Simulation summary

ωB97X-D3(BJ) predicts that gaseous Rh(iPr-amd)(C2H4)⁻ (doublet, anion of: (N,N'-diisopropylacetamidinato)(ethylene)rhodium) has a Hirshfeld charge of the rhodium atom of 0.16 e, a Hirshfeld partial charge of the N,N'-diisopropylacetamidinate (amd) ligand of -0.60 e, a Hirshfeld fragment charge q(C2H4) of -0.56 e, a Hirshfeld ρs(Rh) of 0.99, a Hirshfeld spin population on the N,N'-diisopropylacetamidinato ligand of 0.04 and a Hirshfeld-partitioned spin on the ethylene ligand of -0.03.